Relaxed structures from a DFT study of these cases:
- a Si vacancy with added H near the interface of HfO2 on Si(001)
- a Si vacancy near the interface of HfO2 on Si(001)

They can include metastable forms and reference structures, such as a clean host or a free molecule. Learned potentials proposed many of the starting structures, and made any amorphous part.

A periodic cell (H5Hf39O90Si103, charge -3), relaxed in r2SCAN:
237
Lattice="10.8885 0 0 0 10.8885 0 -0.3885 -0.5417 31.6355" pbc="T T T"
O 1.356 9.336 0.147
O 1.206 4.135 0.262
Si 7.656 8.372 0.378
Si 0.181 10.462 0.391
Si 5.394 10.714 0.439
Si 2.418 3.058 0.538
Si -0.006 5.175 0.648
Si 7.467 3.165 0.734
Si 5.848 4.96 0.717
Si 2.419 8.21 0.688
Si 1.252 1.297 1.677
Si 9.349 9.461 1.692
Si 6.571 1.324 1.855
Si 9.324 4.013 1.931
Si 3.993 4.089 1.919
Si 6.715 6.782 1.893
Si 3.955 9.494 1.88
Si 1.162 6.733 1.963
Si 8.043 -0.038 3.124
Si 2.572 0.002 3.183
Si 10.746 2.587 3.154
Si 5.304 8.111 3.235
Si 10.651 8.136 3.204
Si 5.241 2.645 3.28
Si 2.607 5.427 3.273
Si 8.069 5.457 3.303
Si 1.216 4 4.542
Si 1.177 9.507 4.531
Si 6.691 9.498 4.543
Si 3.903 1.305 4.632
Si 9.381 1.285 4.56
Si 6.644 4.044 4.581
Si 3.933 6.788 4.633
Si 9.405 6.79 4.664
Si 5.316 -0.053 5.934
Si 10.725 -0.055 5.947
Si 8.018 2.668 5.92
Si 10.778 5.383 5.944
Si 2.54 8.153 5.936
Si 2.557 2.68 5.966
Si 5.288 5.395 5.968
Si 8.011 8.149 5.967
Si 1.199 1.317 7.303
Si 6.663 1.312 7.321
Si 3.921 4.04 7.344
Si 9.381 4.034 7.278
Si 1.222 6.76 7.328
Si 6.651 6.769 7.307
Si 3.932 9.489 7.288
Si 9.369 9.491 7.345
Si 2.584 -0.031 8.65
Si 10.726 2.677 8.646
Si 8.024 5.396 8.643
Si 8.013 -0.047 8.721
Si 5.296 2.67 8.695
Si 2.571 5.408 8.721
Si 5.28 8.123 8.652
Si 10.731 8.113 8.694
Si 9.396 1.349 10.046
Si 1.167 4.024 10.047
Si 6.699 4.034 10.028
Si 9.364 6.733 10.05
Si 1.242 9.489 10.018
Si 3.928 1.294 10.06
Si 3.963 6.777 10.061
Si 6.599 9.472 10.059
Si -0.101 -0.02 11.376
Si 7.999 2.645 11.418
Si 2.535 2.662 11.395
Si 5.331 5.388 11.391
Si 10.706 5.378 11.444
Si 7.953 8.063 11.393
Si 2.599 8.159 11.407
Si 5.319 -0.001 11.458
Si 9.341 9.504 12.612
Si 3.87 4.09 12.685
Si 1.224 6.785 12.731
Si 1.239 1.304 12.846
Si 6.446 1.572 12.8
Si 9.333 4.026 12.835
Si 3.915 9.518 12.83
Si 6.65 6.681 12.858
H 4.618 3.236 13.64
Si 7.934 0.093 13.75
Si 10.672 8.151 13.968
Si 2.626 5.445 14.104
Si -0.112 2.711 14.194
Si 5.237 8.068 14.158
Si 2.634 0.023 14.295
Si 7.921 5.253 14.31
Si 6.701 9.601 15.144
Si 9.21 1.312 15.287
Si 9.471 6.716 15.372
Si 1.14 9.423 15.393
Si 4.124 1.384 15.538
Si 6.393 3.86 15.517
Si 1.372 4.06 15.545
Si 3.956 6.688 15.668
Si 8.149 8.326 16.386
Si 10.337 10.6 16.511
Si 1.998 7.622 16.632
Si 0.36 5.861 16.682
Si 5.548 -0.014 16.751
Si 7.622 2.292 16.761
Si 3.023 2.912 16.905
Si 5.244 5.14 17.12
O 9.199 9.48 17.196
O 7.04 7.65 17.338
O 6.69 1.029 17.401
O 4.089 3.995 17.735
O 10.599 0.435 17.997
H 8.374 2.786 17.951
H 2.135 8.053 18.048
O 5.064 9.839 18.008
O -0.008 5.448 18.22
O 2.399 2.396 18.378
O 5.77 5.783 18.583
Hf 5.988 8.001 18.977
Hf 9.214 10.245 19.254
Hf 0.984 1.4 19.406
O 7.707 9.002 19.421
O 1.679 10.31 19.532
O 3.908 7.903 19.589
Hf 3.688 10.005 19.66
O 10.572 2.852 19.781
O 8.08 0.902 19.898
O 4.292 1.085 19.946
Hf 10.109 4.877 19.923
O 8.579 6.186 19.854
O 5.941 3.032 20.031
Hf 3.889 3.201 20.038
O 10.114 8.771 20.268
Hf 6.807 5 20.399
O 2.459 4.587 20.468
O 8.481 3.796 20.601
Hf 6.224 0.968 20.738
O 5.464 9.781 20.654
O 10.481 0.392 20.768
O 6.512 7.18 20.767
O 4.798 5.101 21.028
O 2.045 1.976 21.058
Hf 3.33 6.635 21.105
Hf 8.386 7.872 21.152
Hf 9.206 2.041 21.33
Hf 0.848 9.599 21.439
O 0.326 5.276 21.529
O 1.497 7.657 21.565
O 2.93 10.097 21.623
O 7.616 9.894 21.902
O 7.316 1.983 22.162
O 3.996 2.928 22.181
Hf 1.669 3.803 22.242
O 4.392 7.685 22.33
O 9.121 6.348 22.421
O 6.878 4.958 22.474
O 5.255 0.541 22.64
O -0.234 2.829 22.554
Hf 3.217 0.92 22.667
Hf 5.694 9.118 22.705
O 10.145 8.726 22.817
O 3.019 5.448 22.919
Hf 0.145 6.766 22.971
Hf 4.992 4.526 23.162
O 1.018 -0.284 23.28
O 7.397 7.966 23.269
O 9.19 0.784 23.418
O 2.035 2.247 23.666
Hf 8.61 9.759 23.7
Hf 7.806 6.014 23.992
Hf 0.2 1.481 24.061
Hf 6.788 1.501 24.053
O 0.852 5.049 24.05
O 1.626 7.734 24.335
O 5.962 3.247 24.366
O 6.645 10.372 24.428
O 3.303 -0.235 24.453
O 5.695 5.988 24.504
O 4.956 8.587 24.744
O 9.928 6.663 24.835
Hf 2.609 5.995 24.919
O 3.638 4.235 25.075
O 8.533 4.42 25.202
Hf 1.66 9.601 25.207
O 0.234 2.862 25.524
O 5.13 1.352 25.593
Hf 10.504 4.81 25.745
O 8.834 9.614 25.702
O 0.733 0.414 25.791
O 7.975 1.517 25.77
Hf 4.792 10.284 25.848
O 7.637 7.024 25.851
Hf 5.66 7.256 26.076
Hf 4.37 3.001 26.383
O 1.401 5.651 26.531
O 3.648 6.825 26.484
Hf 9.399 7.774 26.55
O 0.334 8.725 26.706
Hf 7.789 3.289 26.833
O 3.058 9.494 26.752
O 5.929 4.186 26.884
O 6.225 9.207 27.042
Hf 7.995 -0.128 27.297
Hf 0.471 1.828 27.338
O 2.499 2.693 27.335
O 9.765 3.381 27.348
O 9.892 5.996 27.506
O 4.496 0.331 27.931
O 9.815 0.493 27.852
O 7.104 1.713 28.032
Hf 2.313 6.651 28.094
O 6.093 6.737 28.111
O 8.891 8.894 28.21
O 1.433 0.218 28.539
O 7.821 4.338 28.731
O 3.663 5.286 28.681
Hf -0.074 9.717 28.662
Hf 3.12 9.923 28.749
O 4.724 2.955 28.763
Hf 5.847 4.89 28.871
Hf 10.079 4.623 29.009
O 1.642 8.448 28.965
O 0.521 2.969 29.084
O 6.94 -0.439 29.181
Hf 2.496 3.61 29.151
O 1.19 5.357 29.175
Hf 6.375 8.484 29.17
Hf 5.629 1.168 29.275
O 4.397 8.481 29.264
O 7.501 7.354 30.481
O 10.23 10.216 30.506
O 4.475 0.004 30.674
O 2.776 2.416 30.729
O 5.382 4.857 30.794
H 7.286 2.284 30.888
O 9.779 5.1 30.912
H 2.679 6.991 31.164
O 6.113 9.016 31.578

A periodic cell (H5Hf39O90Si103, charge -3), relaxed in r2SCAN:
237
Lattice="10.8885 0 0 0 10.8885 0 -0.3885 -0.5417 31.6355" pbc="T T T"
O 1.326 9.329 0.147
O 1.195 4.133 0.252
Si 7.628 8.362 0.376
Si 0.161 10.464 0.403
Si 5.344 10.689 0.424
Si 2.409 3.058 0.54
Si 7.437 3.159 0.73
Si 5.827 4.959 0.722
Si 10.873 5.171 0.655
Si 2.389 8.204 0.695
Si 1.236 1.297 1.678
Si 9.32 9.459 1.684
Si 6.527 1.312 1.83
Si 9.306 4.003 1.92
Si 3.974 4.094 1.923
Si 6.695 6.777 1.895
Si 3.926 9.485 1.885
Si 1.139 6.728 1.974
Si 8.014 -0.038 3.104
Si 10.727 2.583 3.144
Si 2.552 0.001 3.179
Si 5.281 8.102 3.23
Si 10.621 8.132 3.197
Si 5.215 2.636 3.268
Si 2.589 5.426 3.273
Si 8.055 5.452 3.291
Si 9.362 1.277 4.545
Si 1.199 3.993 4.537
Si 1.159 9.498 4.523
Si 6.672 9.493 4.528
Si 3.89 1.291 4.628
Si 6.629 4.036 4.563
Si 3.917 6.776 4.634
Si 9.386 6.781 4.66
Si 5.299 -0.056 5.92
Si 10.704 -0.058 5.929
Si 8.007 2.663 5.904
Si 10.766 5.377 5.933
Si 2.525 8.144 5.926
Si 2.538 2.671 5.956
Si 5.274 5.389 5.954
Si 7.993 8.142 5.951
Si 1.165 1.315 7.29
Si 6.643 1.313 7.303
Si 3.906 4.037 7.325
Si 9.367 4.029 7.263
Si 1.208 6.752 7.321
Si 6.634 6.771 7.298
Si 3.91 9.495 7.273
Si 9.351 9.489 7.326
Si 2.556 -0.036 8.628
Si 10.719 2.687 8.641
Si 8.013 5.4 8.621
Si 5.252 8.116 8.638
Si 7.999 -0.041 8.695
Si 5.282 2.663 8.677
Si 2.563 5.401 8.706
Si 10.715 8.109 8.675
Si 3.899 1.286 10.028
Si 9.394 1.334 10.029
Si 6.687 4.04 9.998
Si 9.367 6.719 10.034
Si 1.238 9.466 10.007
Si 6.595 9.465 10.027
Si 1.198 4.001 10.05
Si 3.969 6.743 10.051
Si -0.105 -0.03 11.355
Si 5.284 -0.013 11.416
Si 7.982 2.649 11.385
Si 2.587 2.678 11.419
Si 5.288 5.326 11.395
Si 10.737 5.371 11.421
Si 2.596 8.12 11.39
Si 7.945 8.056 11.359
Si 9.305 9.52 12.583
Si 6.362 1.614 12.733
Si 1.258 6.741 12.749
Si 1.239 1.301 12.811
Si 4.085 3.864 12.785
Si 9.358 4.008 12.79
Si 6.62 6.684 12.8
Si 3.903 9.495 12.804
Si 7.86 0.12 13.731
Si 10.671 8.157 13.934
Si 2.709 5.316 14.051
Si 5.234 8.056 14.141
Si -0.107 2.698 14.178
Si 8.013 5.35 14.211
Si 2.6 -0.01 14.254
H 5.555 3.595 14.744
Si 6.686 9.594 15.14
Si 9.209 1.277 15.252
Si 9.498 6.749 15.38
Si 1.131 9.408 15.389
Si 1.381 4.039 15.526
Si 4.027 1.3 15.583
Si 3.931 6.668 15.622
Si 6.629 4.069 15.682
Si 8.141 8.333 16.395
Si 10.339 10.59 16.517
Si 1.996 7.599 16.614
Si 5.522 -0.036 16.75
Si 0.373 5.834 16.675
Si 7.655 2.23 16.757
Si 2.996 2.892 16.906
Si 5.179 5.207 17.151
O 9.196 9.478 17.204
O 7.035 7.647 17.344
O 6.654 1.042 17.383
O 4.098 3.991 17.675
H 8.385 2.792 17.928
O 10.595 0.442 17.993
H 2.176 8.034 18.023
O 5.08 9.83 18.028
O -0.024 5.427 18.207
O 2.407 2.427 18.409
O 5.741 5.805 18.592
Hf 5.992 8.019 18.997
Hf 9.224 10.249 19.269
Hf 0.99 1.41 19.416
O 7.717 9.005 19.426
O 1.68 10.319 19.536
O 3.911 7.912 19.602
Hf 3.689 10.014 19.674
O 10.569 2.854 19.784
O 8.08 0.908 19.895
O 4.305 1.088 19.949
Hf 10.112 4.88 19.933
O 8.577 6.184 19.859
O 5.947 3.042 20.039
Hf 3.895 3.201 20.079
O 10.119 8.774 20.285
Hf 6.814 5.002 20.431
O 2.467 4.598 20.479
O 8.487 3.798 20.616
O 5.474 9.783 20.662
O 10.484 0.398 20.771
Hf 6.229 0.963 20.755
O 6.518 7.181 20.776
O 4.804 5.106 21.047
O 2.047 1.981 21.068
Hf 3.337 6.646 21.126
Hf 8.386 7.881 21.169
Hf 9.211 2.04 21.348
O 0.33 5.288 21.535
Hf 0.855 9.608 21.455
O 1.505 7.666 21.576
O 2.938 10.099 21.628
O 7.629 9.902 21.904
O 7.319 1.979 22.177
O 3.999 2.931 22.194
Hf 1.671 3.818 22.258
O 4.403 7.694 22.346
O 9.129 6.362 22.428
O 6.888 4.959 22.491
O 5.251 0.54 22.65
O -0.23 2.841 22.559
Hf 3.208 0.917 22.694
Hf 5.702 9.132 22.728
O 10.164 8.743 22.836
O 3.023 5.459 22.933
Hf 0.154 6.777 22.985
Hf 4.994 4.54 23.186
O 1.044 -0.249 23.273
O 7.408 7.977 23.273
O 9.206 0.791 23.417
O 2.04 2.269 23.679
Hf 8.618 9.771 23.715
Hf 7.822 6.023 24.011
Hf 0.206 1.498 24.075
Hf 6.789 1.506 24.076
O 0.858 5.061 24.061
O 1.634 7.749 24.342
O 5.949 3.248 24.376
O 6.66 10.377 24.425
O 3.307 -0.222 24.472
O 5.714 6 24.514
O 9.935 6.674 24.844
O 4.965 8.604 24.758
Hf 2.613 6.013 24.942
O 3.65 4.257 25.09
O 8.543 4.43 25.22
Hf 1.663 9.608 25.238
O 0.246 2.879 25.536
O 5.142 1.352 25.616
O 8.84 9.627 25.713
O 0.731 0.425 25.794
O 7.983 1.526 25.777
Hf 10.517 4.826 25.765
O 7.65 7.045 25.854
Hf 4.781 10.291 25.882
Hf 5.674 7.27 26.089
Hf 4.386 3.013 26.395
O 3.662 6.847 26.489
O 1.413 5.681 26.552
Hf 9.411 7.788 26.568
O 0.34 8.74 26.711
O 3.05 9.516 26.774
Hf 7.808 3.292 26.857
O 5.95 4.188 26.893
O 6.226 9.211 27.056
Hf 8.003 -0.13 27.32
O 2.514 2.703 27.342
Hf 0.482 1.841 27.352
O 9.784 3.397 27.361
O 9.898 6.01 27.518
O 9.82 0.512 27.861
O 4.502 0.328 27.95
O 7.108 1.707 28.044
Hf 2.357 6.684 28.125
O 6.116 6.736 28.112
O 8.904 8.912 28.219
O 1.438 0.235 28.547
O 7.835 4.334 28.746
O 3.689 5.287 28.674
Hf -0.068 9.735 28.685
O 4.741 2.954 28.767
Hf 3.123 9.945 28.804
Hf 5.866 4.893 28.886
Hf 10.107 4.641 29.025
O 1.633 8.474 28.985
O 0.54 2.986 29.09
O 6.932 -0.447 29.2
Hf 2.515 3.622 29.16
O 1.217 5.378 29.183
O 4.344 8.412 29.208
Hf 6.337 8.478 29.189
Hf 5.639 1.17 29.296
O 7.475 7.345 30.475
O 10.223 10.24 30.514
O 4.411 -0.064 30.628
O 2.782 2.418 30.732
O 5.369 4.862 30.796
H 7.245 2.286 30.875
O 9.784 5.116 30.915
H 2.651 6.988 31.168
O 6.063 8.991 31.546

A periodic cell (H5Hf39O90Si103, net moment 1 μB), relaxed in r2SCAN:
237
Lattice="10.8885 0 0 0 10.8885 0 -0.3885 -0.5417 31.6355" pbc="T T T"
O 1.323 9.333 0.154
O 1.191 4.133 0.269
Si 7.636 8.37 0.375
Si 0.158 10.468 0.395
Si 5.357 10.701 0.42
Si 2.407 3.059 0.53
Si 10.869 5.176 0.646
Si 7.444 3.167 0.725
Si 5.828 4.961 0.715
Si 2.39 8.205 0.677
Si 1.236 1.3 1.668
Si 9.323 9.464 1.685
Si 6.533 1.326 1.832
Si 9.302 4.012 1.916
Si 3.975 4.089 1.917
Si 6.695 6.782 1.887
Si 3.926 9.487 1.868
Si 1.141 6.732 1.961
Si 8.008 -0.032 3.097
Si 10.725 2.587 3.134
Si 2.549 0.001 3.166
Si 5.279 8.11 3.216
Si 10.625 8.137 3.19
Si 5.215 2.643 3.276
Si 2.588 5.424 3.259
Si 8.05 5.457 3.286
Si 9.349 1.289 4.527
Si 1.192 3.999 4.517
Si 1.153 9.507 4.509
Si 6.661 9.504 4.514
Si 3.87 1.3 4.62
Si 6.626 4.049 4.565
Si 3.911 6.786 4.609
Si 9.382 6.79 4.645
Si 5.285 -0.06 5.911
Si 10.688 -0.054 5.908
Si 2.517 2.676 5.946
Si 8.004 2.675 5.898
Si 5.268 5.403 5.944
Si 10.762 5.384 5.914
Si 2.514 8.146 5.903
Si 7.984 8.159 5.931
Si 1.142 1.312 7.276
Si 6.637 1.315 7.276
Si 3.897 4.039 7.3
Si 9.376 4.04 7.254
Si 1.201 6.758 7.298
Si 6.633 6.79 7.276
Si 3.9 9.472 7.259
Si 9.347 9.49 7.309
Si 2.517 -0.064 8.589
Si 5.271 2.671 8.644
Si 8.031 5.434 8.587
Si 5.25 8.118 8.64
Si 7.983 -0.039 8.669
Si 10.7 2.685 8.651
Si 2.554 5.402 8.68
Si 10.707 8.113 8.657
Si 3.855 1.277 9.947
Si 6.681 4.086 9.926
Si 9.339 1.341 10.022
Si 1.181 4.028 10.032
Si 9.358 6.75 10.03
Si 3.932 6.752 10.036
Si 1.194 9.478 9.999
Si 6.594 9.483 10.015
Si 10.733 -0.016 11.35
Si 7.966 2.743 11.349
Si 5.202 -0.026 11.354
Si 2.561 2.634 11.367
Si 5.327 5.355 11.358
Si 10.721 5.383 11.411
Si 2.563 8.124 11.37
Si 7.936 8.089 11.366
Si 6.301 1.64 12.592
Si 9.274 9.552 12.609
Si 4.167 3.769 12.653
Si 1.295 6.691 12.726
Si 1.191 1.316 12.787
Si 9.347 4.041 12.797
Si 6.62 6.71 12.8
Si 3.882 9.479 12.776
Si 7.794 0.203 13.796
Si 10.687 8.142 13.944
Si 2.813 5.226 14.078
Si 5.22 8.077 14.128
Si 2.538 -0.043 14.183
Si -0.132 2.713 14.171
Si 8.007 5.379 14.214
H 5.641 3.48 14.891
Si 6.667 9.603 15.145
Si 9.197 1.324 15.289
Si 9.478 6.773 15.401
Si 1.114 9.409 15.412
Si 1.342 4.067 15.506
Si 3.946 6.687 15.609
Si 3.856 1.182 15.696
Si 6.679 4.126 15.751
Si 8.116 8.351 16.425
Si 10.318 -0.284 16.536
Si 2.001 7.6 16.612
Si 0.352 5.857 16.691
Si 5.55 -0.046 16.778
Si 7.685 2.282 16.83
Si 2.941 2.988 16.92
Si 5.18 5.264 17.16
O 9.178 9.492 17.193
O 6.617 1.103 17.336
O 6.98 7.671 17.327
O 4.075 4.045 17.569
O 10.597 0.443 17.992
H 8.403 2.78 18.026
H 2.238 8.008 18.017
O 5.045 9.859 18.008
O -0.007 5.401 18.2
O 2.402 2.386 18.348
O 5.715 5.824 18.603
Hf 5.985 8.016 19.056
Hf 9.24 10.244 19.297
O 7.733 8.993 19.413
Hf 1.004 1.411 19.456
O 1.679 10.309 19.53
O 3.907 7.903 19.597
Hf 3.679 10.004 19.717
O 10.578 2.848 19.777
O 8.582 6.166 19.844
O 8.088 0.903 19.883
O 4.34 1.067 19.941
O 5.977 3.037 20.031
Hf 10.117 4.871 19.956
Hf 3.944 3.177 20.201
O 10.131 8.759 20.289
O 2.488 4.571 20.489
Hf 6.835 4.977 20.471
O 5.493 9.734 20.642
O 8.512 3.791 20.656
O 10.494 0.392 20.773
Hf 6.252 0.899 20.781
O 6.534 7.159 20.788
O 2.082 1.973 21.073
O 4.82 5.074 21.076
Hf 3.338 6.625 21.145
Hf 8.404 7.874 21.183
Hf 9.213 2.022 21.379
O 0.346 5.286 21.535
Hf 0.859 9.59 21.476
O 1.52 7.656 21.581
O 2.946 10.082 21.639
O 7.634 9.909 21.891
O 7.313 1.954 22.184
O 4.046 2.888 22.241
Hf 1.665 3.818 22.283
O 4.414 7.679 22.344
O 9.139 6.355 22.418
O 6.908 4.942 22.511
O -0.22 2.835 22.558
O 5.25 0.481 22.653
Hf 3.205 0.88 22.747
O 10.176 8.742 22.833
Hf 5.711 9.111 22.756
O 3.032 5.443 22.939
Hf 0.162 6.772 22.998
Hf 5.015 4.538 23.23
O 1.066 -0.243 23.269
O 7.432 7.98 23.266
O 9.225 0.786 23.399
O 2.043 2.269 23.685
Hf 8.627 9.772 23.725
Hf 7.843 6.022 24.025
Hf 0.212 1.49 24.091
Hf 6.79 1.499 24.096
O 0.862 5.051 24.06
O 1.636 7.742 24.347
O 5.985 3.255 24.411
O 6.684 10.367 24.436
O 3.304 -0.239 24.496
O 5.732 6.006 24.516
O 9.938 6.669 24.841
O 4.975 8.603 24.758
Hf 2.619 6.006 24.953
O 3.668 4.254 25.094
O 8.552 4.429 25.218
Hf 1.662 9.589 25.268
O 0.256 2.872 25.544
O 5.135 1.344 25.598
O 8.873 9.627 25.712
O 0.73 0.411 25.799
O 8.002 1.523 25.769
Hf 10.521 4.814 25.771
O 7.657 7.049 25.854
Hf 4.789 10.284 25.897
Hf 5.68 7.266 26.101
Hf 4.391 3.005 26.407
O 3.665 6.845 26.491
O 1.416 5.67 26.551
Hf 9.415 7.78 26.577
O 0.356 8.718 26.736
O 3.06 9.499 26.789
Hf 7.806 3.296 26.851
O 5.947 4.197 26.898
O 6.236 9.208 27.054
Hf 8.016 -0.126 27.316
O 2.516 2.703 27.343
Hf 0.487 1.836 27.364
O 9.782 3.391 27.361
O 9.9 6.001 27.515
O 4.502 0.331 27.944
O 9.826 0.506 27.869
O 7.102 1.708 28.022
Hf 2.344 6.68 28.124
O 6.123 6.74 28.114
O 8.903 8.907 28.221
O 1.441 0.23 28.554
O 7.834 4.332 28.746
O 3.684 5.297 28.678
Hf -0.062 9.73 28.691
O 4.74 2.959 28.766
Hf 3.13 9.94 28.811
Hf 5.866 4.897 28.882
Hf 10.1 4.634 29.023
O 1.648 8.473 29.006
O 0.54 2.985 29.095
O 6.942 -0.437 29.197
Hf 2.517 3.628 29.155
O 1.21 5.377 29.187
O 4.382 8.444 29.24
Hf 6.366 8.486 29.179
Hf 5.642 1.173 29.281
O 7.488 7.349 30.484
O 10.211 10.242 30.517
O 4.426 -0.036 30.645
O 2.784 2.424 30.734
O 5.359 4.862 30.798
H 7.266 2.288 30.881
O 9.773 5.118 30.917
H 2.655 6.985 31.158
O 6.087 9.01 31.574

A periodic cell (H5Hf39O90Si103, net moment 1 μB), relaxed in r2SCAN:
237
Lattice="10.8885 0 0 0 10.8885 0 -0.3885 -0.5417 31.6355" pbc="T T T"
O 1.299 9.3 0.163
O 1.172 4.1 0.282
Si 7.626 8.35 0.41
Si 0.149 10.453 0.395
Si 5.339 10.672 0.43
Si 2.399 3.042 0.55
Si 5.81 4.942 0.744
Si 10.859 5.154 0.654
Si 2.366 8.18 0.702
Si 7.419 3.142 0.755
Si 1.218 1.282 1.685
Si 9.308 9.459 1.704
Si 6.503 1.301 1.856
Si 9.282 4 1.929
Si 3.951 4.078 1.949
Si 6.67 6.766 1.916
Si 3.9 9.469 1.886
Si 1.114 6.711 1.988
Si 7.984 -0.05 3.127
Si 2.522 -0.019 3.188
Si 10.7 2.572 3.151
Si 5.25 8.095 3.244
Si 10.598 8.121 3.216
Si 5.187 2.622 3.305
Si 2.557 5.41 3.296
Si 8.024 5.437 3.311
Si 1.125 9.492 4.538
Si 6.63 9.488 4.546
Si 3.836 1.279 4.648
Si 9.323 1.28 4.555
Si 1.155 3.983 4.55
Si 6.598 4.033 4.595
Si 3.879 6.778 4.645
Si 9.347 6.777 4.674
Si 5.249 -0.08 5.946
Si 10.662 -0.064 5.94
Si 7.971 2.659 5.931
Si 2.481 8.138 5.945
Si 2.485 2.66 5.974
Si 5.234 5.388 5.975
Si 10.717 5.367 5.951
Si 7.944 8.138 5.966
Si 1.118 1.302 7.316
Si 6.59 1.308 7.307
Si 3.859 4.023 7.331
Si 9.328 4.023 7.303
Si 1.161 6.743 7.329
Si 6.589 6.771 7.322
Si 3.87 9.459 7.313
Si 9.304 9.483 7.331
Si 2.509 -0.049 8.646
Si 7.964 5.402 8.647
Si 7.931 -0.049 8.689
Si 5.232 2.667 8.688
Si 10.668 2.67 8.689
Si 2.51 5.379 8.708
Si 5.201 8.084 8.702
Si 10.66 8.103 8.673
Si 3.838 1.304 10.038
Si 9.281 1.333 10.039
Si 6.6 4.071 10.021
Si 9.305 6.739 10.046
Si 1.157 9.474 9.998
Si 6.542 9.482 10.048
Si 1.145 4.016 10.078
Si 3.879 6.695 10.1
Si 10.676 -0.041 11.332
Si 5.181 -0.031 11.421
Si 7.948 2.743 11.392
Si 10.677 5.393 11.429
Si 2.492 8.103 11.37
Si 7.878 8.069 11.374
Si 2.51 2.649 11.453
Si 5.231 5.303 11.495
Si 9.3 9.455 12.6
Si 6.497 1.459 12.705
Si 1.096 1.298 12.773
Si 9.309 4.069 12.823
Si 1.197 6.734 12.768
Si 6.553 6.734 12.837
Si 3.811 9.446 12.761
Si 3.913 3.873 12.923
Si 7.954 0.057 13.782
Si 10.599 8.096 13.99
Si 2.373 -0.152 14.105
Si -0.165 2.732 14.177
Si 2.629 5.399 14.151
Si 7.928 5.395 14.224
Si 5.15 8.116 14.168
Si 5.191 2.482 14.486
H 3.181 0.707 15.021
Si 6.515 9.761 15.125
Si 9.173 1.361 15.29
Si 1.008 9.384 15.435
Si 1.242 4.124 15.538
Si 9.311 6.825 15.479
Si 6.553 4.083 15.636
Si 3.885 6.755 15.699
Si 5.342 0.501 16.421
Si 7.941 8.507 16.437
Si 10.263 -0.234 16.533
Si 0.242 5.902 16.745
Si 1.912 7.629 16.689
Si 7.681 2.411 16.798
Si 2.986 3.1 16.938
Si 5.178 5.289 17.183
O 9.077 9.58 17.189
O 6.501 1.321 17.277
O 6.752 7.906 17.332
O 4.278 -0.157 17.456
O 4.027 4.169 17.744
O 10.579 0.462 17.991
H 8.412 2.843 18.014
H 2.07 8.068 18.096
O 2.422 2.38 18.299
O -0.031 5.423 18.262
O 5.858 5.796 18.591
Hf 6.068 7.973 19.203
Hf 9.297 10.21 19.304
Hf 1.017 1.431 19.418
Hf 3.703 10.134 19.405
O 1.669 10.338 19.433
O 3.971 7.979 19.515
O 7.9 8.837 19.451
O 10.569 2.836 19.76
O 8.131 0.855 19.88
O 8.596 6.13 19.876
O 4.287 1.139 20.037
O 6.014 3.027 20.015
Hf 10.134 4.844 20.006
O 5.656 9.898 19.986
Hf 3.966 3.226 20.159
O 10.234 8.73 20.293
O 2.525 4.614 20.498
Hf 6.889 4.951 20.488
Hf 6.254 0.939 20.698
O 8.535 3.754 20.706
O 10.543 0.376 20.765
O 6.598 7.131 20.909
O 2.08 2.025 21.041
O 4.865 5.099 21.057
Hf 3.375 6.667 21.112
Hf 8.503 7.855 21.231
Hf 9.251 1.977 21.392
Hf 0.959 9.584 21.397
O 3.007 10.092 21.445
O 0.396 5.269 21.561
O 1.575 7.636 21.575
O 7.593 9.806 21.913
O 7.343 1.895 22.191
O 4.094 2.89 22.217
Hf 1.726 3.809 22.288
O 4.433 7.788 22.279
O 9.188 6.296 22.442
O 5.299 0.341 22.534
O 6.941 4.887 22.536
Hf 3.263 0.824 22.622
O -0.168 2.819 22.551
O 10.194 8.707 22.82
O 3.106 5.493 22.927
Hf 5.767 9.067 22.916
Hf 0.216 6.751 23.008
O 1.164 -0.276 23.206
Hf 5.04 4.521 23.218
O 9.306 0.741 23.365
O 7.506 7.944 23.372
O 2.123 2.212 23.645
Hf 8.682 9.749 23.725
Hf 7.887 5.97 24.043
Hf 0.3 1.462 24.053
Hf 6.809 1.482 24.102
O 0.937 5.028 24.067
O 1.684 7.718 24.336
O 3.415 -0.34 24.405
O 5.975 3.221 24.439
O 5.774 5.976 24.525
O 6.702 10.363 24.478
O 5.059 8.528 24.796
O 9.999 6.628 24.851
Hf 2.675 5.999 24.96
O 3.689 4.235 25.066
O 8.61 4.382 25.224
Hf 1.735 9.569 25.23
O 0.322 2.837 25.522
O 5.144 1.302 25.592
O 8.037 1.504 25.74
O 8.894 9.574 25.704
O 0.802 0.381 25.762
Hf -0.303 4.777 25.772
O 7.721 6.954 25.911
Hf 4.833 10.246 25.914
Hf 5.757 7.191 26.157
Hf 4.445 2.996 26.367
O 3.721 6.822 26.508
O 1.474 5.65 26.561
Hf 9.485 7.737 26.58
O 0.404 8.706 26.711
O 3.098 9.49 26.77
Hf 7.863 3.259 26.859
O 5.999 4.168 26.91
O 6.277 9.144 27.073
Hf 8.065 -0.186 27.32
Hf 0.547 1.8 27.34
O 2.585 2.665 27.33
O 9.844 3.354 27.352
O 9.967 5.961 27.527
O 9.879 0.471 27.833
O 4.568 0.27 27.948
O 7.153 1.648 28.009
Hf 2.412 6.643 28.144
O 6.172 6.685 28.163
O 8.968 8.878 28.215
O 1.491 0.203 28.542
O 3.747 5.24 28.668
Hf -0.015 9.702 28.686
O 4.802 2.905 28.795
O 7.886 4.269 28.757
Hf 3.168 9.912 28.814
Hf 5.918 4.833 28.916
Hf 10.169 4.591 29.027
O 1.682 8.444 28.998
O 0.602 2.94 29.077
O 6.994 -0.493 29.209
Hf 2.579 3.578 29.155
O 1.278 5.33 29.201
O 4.382 8.373 29.221
Hf 6.372 8.443 29.212
Hf 5.703 1.124 29.286
O 7.498 7.327 30.521
O 10.239 10.234 30.505
O 4.434 -0.087 30.627
O 2.797 2.407 30.764
O 5.372 4.833 30.82
H 7.232 2.261 30.904
O 9.798 5.096 30.906
H 2.635 6.954 31.187
O 6.067 8.977 31.586
